DFT results

Crystal  Symmetry  System  Functional  Surface formation energy [J/m2]
Sr2KAsI2  P-6m2, No. 187  (11-20) surface plane, 9.0 Å thick  DFT-PBEsol  0.40